Calculated properties

TiSiC2 (R3m), +2% biaxial strain in the (0001) plane, other dimensions held by PBE0 → calculated band gap 2.78 eV
Nb2AlC (P6_3/mmc, hexagonal), cell parameters taken from V2AlC by PBE → calculated band gap 0.00 eV [experiment: unstrained Nb2AlC (MAX phase, P63/mmc): band gap = 0 eV (a metal, no gap)]